Calculated properties

bare W(110), reaction Ru(acac)3 → C15H20O6Ru* + H* (by C-H scission; Ru(acac)3 = tris(acetylacetonato)ruthenium), 1.48 nm² cell / rev-vdW-DF2//r2SCAN+rVV10 (remark: r2SCAN+rVV10 missed its lab check on barriers; a lower path may exist; crowded by its periodic images) / E$_{TS}$ relative to the separated reactants -5.08 eV
bare amorphous HfO$_{2}$ substrate, tricarbonyl(trimethylenemethane)ruthenium adsorbed on a full inhibitor layer of aniline (bound by aniline → C6H6N* + H*; 1.7 per nm²), less one molecule per cell,, 1.19 nm² supercell / rev-vdW-DF2//r2SCAN+rVV10 (remark: not checked against measurements; one patch of a glass that a learned potential made; the reference layer relaxed to a lower form) / energy change on adsorption of the intact molecule (negative if bound) -0.85 eV